Al₂Ge₂Sr₃ (Immm) | r²SCAN | volumetric mass density: 3.87 g/cm^3 | E_compound − E_competing phases: -55 meV per atom | cohesive energy (E_coh): 3.51 eV/atom | DOS(EF): 0.27 per eV per atom
Na3Ti8O16 (Pm) | r²SCAN (remark: the magnetic order is undecided) | maximum local magnetic moment: 0.31 μ_B | magnetization: 0.12 T | modulus of the electron spin polarization P(EF): 100 % | energy gain of the FM state over the most stable alternative spin configuration: 1 meV per magnetic atom
Mg₂N₂Zn (I4/mmm) | r²SCAN | volumetric mass density: 2.97 g/cm^3 | E_compound − E_competing phases: -17 meV per atom | cohesive energy (E_coh): 3.57 eV/atom
orthorhombic oxovanadium(IV) sulfate | r2SCAN+DMFT at 600 K with no U on the anions, paramagnetic, at long wavelengths | long-wavelength refractive index from DMFT: 1.93; vs measured: VO(SO4) (phase not stated): refractive index = 1.778 (at 589 nm, middle principal value)
Ga₃NiSc (Pnma) | r²SCAN | net magnetic moment μ: 0.00 μ_B/atom
Y2Ge (P-62m), (10-10) surface | r2SCAN+rVV10 | surface energy: 1.23 J/m²
FeNi₇ (Fm3̄m) | r2SCAN+DMFT at 600 K with a fixed double counting, paramagnetic, with an assumed rate for phonons | DMFT resistivity at 600 K: 50 μΩ-cm
Cu2Ni3Se8 (C2/m), gap: HSE06, wavelength: 193, period: 100, width: 30, height: 225 | r2SCAN, with independent particles | film n at 193 nm: 1.94 | imaginary part of the film's refractive index at 193 nm: 1.19
ordered Mg₀.₂Zn₀.₈O (Cm) | HSE | calculated energy band gap: 2.95 eV; vs measured: Mg0.2Zn0.8O (alloy, wurtzite, P63mc): optical gap = 3.75 eV (film, 300 K, nominal composition, Mg fraction 0.1725 by EDX, Tauc plot of absorption)
monoclinic wolframite scandium orthoniobate | r²SCAN | electronic contribution to the dielectric constant from r2SCAN: 4.98
tetragonal SRO327 | r²SCAN | modulus of rigidity: 81 GPa | Young modulus: 206 GPa
BaLi₃P₂ (C2/m) | r²SCAN | r2SCAN λep at a hole doping of 0.1 h⁺/atom: 0.43 | logarithmic average phonon frequency ω_log at 0.1 holes per atom in r2SCAN: 16.2 meV | superconducting Tc from an anisotropic r2SCAN calculation at a hole concentration of 0.1 per atom: 1.1 K | superconducting Tc at 0.1 holes/atom (r2SCAN): 1.0 K
P₃RbZn₄ (P4/mmm) | r2SCAN+rVV10 | formation energy per atom: -0.40 eV/atom
O₈SnZr₃ (Fmm2), (001) face | r2SCAN+rVV10 | surface energy: 1.40 J/m²
ScSe₃Y (Pnma), temperature: 300 | r2SCAN+rVV10 | κL,c(300 K) from DFT (r2SCAN) + phonon BTE: 1.72 W/(m K)
Ag₂HgSiTe₄ (I4̄), temperature: 600, bands: hse06, carriers: holes, doping: 19 | strained cells' stresses (r2SCAN+rVV10) | longitudinal elastic stiffness given to AMSET: 66 GPa
CdS₂Y₄ (Cmcm) | r²SCAN | mean atomic volume: 25.1 A^3/atom
CrO₆SbTi (P4̄2₁m) | derived from displacements and Berry phases for the dielectric response (r2SCAN+U) | lowest IR-active phonon frequency: 116 cm-1
Th4BS3 (Cmmm) | r²SCAN | volumetric mass density: 9.16 g/cm^3 | E_compound − E_competing phases: 3 meV per atom | cohesive energy (E_coh): 6.51 eV/atom | DOS(EF): 0.53 per eV per atom
GaLaOSe₂ (Pca2₁) | HSE | calculated minimum direct band gap: 2.61 eV
MgSnTe₄Tl₂ (I4̄2m) | Boltzmann equation in r2SCAN+rVV10 | r2SCAN BTE coherent share of κ_lat at 300 K: 19.11 % | maximum-to-minimum directional phonon thermal conductivity ratio at 300 K from vdW-corrected r²SCAN: 2.07 | lowest directional κL at 300 K (r2SCAN+vdW): 0.28 W/(m K) | r2SCAN+vdW average phonon linewidth-to-frequency ratio at 300 K: 7.0 % | mean κ_lat at T = 300 K obtained by solving the phonon Boltzmann equation with r2SCAN force constants: 0.37 W/(m K)
AsCdGaS (R3m), temperature: 300, mass of: Cd, mass: 200.6 | Boltzmann equation in r2SCAN, with Cd's mass set to 200.6 | r2SCAN Boltzmann-transport lattice thermal conductivity κ_lat at 300 K, averaged over x, y and z, with the mass of one element artificially changed: 12.26 W/(m K) | phonon thermal conductivity κph in the highest-κ direction at 300 K, from the Boltzmann equation with r2SCAN and a modified mass for one element: 13.53 W/(m K) | lattice thermal conductivity along the least conductive direction at 300 K (BTE, r2SCAN, one element's atomic mass modified): 9.73 W/(m K) | r2SCAN-BTE phonon thermal conductivity anisotropy factor (highest/lowest direction) at 300 K after changing the atomic mass of one element: 1.39 | isotopically pure average lattice thermal conductivity at 300 K (r2SCAN, BTE, one element's mass changed): 12.77 W/(m K) | average phonon linewidth-to-frequency ratio at 300 K from the r2SCAN Boltzmann transport equation with the mass of one element modified: 0.80 %
In₄Ni₃ (C2/m) | r²SCAN | formation energy per atom: -0.13 eV/atom
Ca₂Ge₄Ir₄Y (I4̄2m) | r²SCAN | formation energy per atom: -0.78 eV/atom
CuF₄Pd (C2/m), gap: G0W0, wavelength: 193, period: 100, width: 30, height: 150 | r2SCAN with the gap of VASP's G0W0 from r2SCAN, with independent particles | film n at 193 nm: 1.75 | imaginary part of the film's refractive index at 193 nm: 0.18
AuK₃Sn₄ (Pmmn) | HSE | calculated minimum direct band gap: 0.73 eV
O₄VW (C2/m) | Boltzmann equation in r2SCAN+U | proportion of κ_lat due to intermode phonon tunnelling at 300 K (Boltzmann transport, r²SCAN+U): 3.19 % | mean relative phonon linewidth at 300 K (BTE, r2SCAN+U): 1.36 %
Ruddlesden-Popper dibarium stannate | r²SCAN | r2SCAN phonon thermal conductivity in the a direction at 300 K from Boltzmann transport theory: 6.64 W/(m K) | phonon thermal conductivity along b at 300 K from r²SCAN Boltzmann transport calculations: 6.64 W/(m K) | κL,c(300 K) from DFT (r2SCAN) + phonon BTE: 4.99 W/(m K) | phonon mean-free-path at a normalised accumulated thermal conductivity of 0.5 at 300 K (Peierls–Boltzmann equation, r²SCAN): 42.7 nm | r2SCAN-BTE orientationally averaged lattice thermal conductivity at 300 K in the isotopically pure limit: 6.12 W/(m K) | r2SCAN BTE 4ph share of heat-carrying phonon scattering at T = 300 K: 8.6 %
double perovskite Ca₂CoO₆Te | r2SCAN+U | K0: 147 GPa
AsMnPd (P6̄2m) | r2SCAN, with independent particles | imaginary part of the film's refractive index at 193 nm: 1.77 | film n at 193 nm: 1.78
B₂O₆SrTi (R3̄) | Boltzmann equation in r2SCAN | r2SCAN BTE coherent share of κ_lat at 300 K: 6.77 % | r2SCAN anisotropy ratio (max/min) of the lattice thermal conductivity κL at 300 K: 1.93 | κ_lat along the lowest-conductivity axis (T = 300 K, r²SCAN): 3.40 W/(m K) | mean phonon Γ/ω (r2SCAN, 300 K): 2.3 % | mean κ_lat at T = 300 K obtained by solving the phonon Boltzmann equation with r2SCAN force constants: 5.51 W/(m K)
Ca2La2O5 (Cmce) | r2SCAN with the gap of HSE06, with independent particles | largest principal static electronic refractive index n(0): 2.02 | Wemple–DiDomenico oscillator energy: 9.5 eV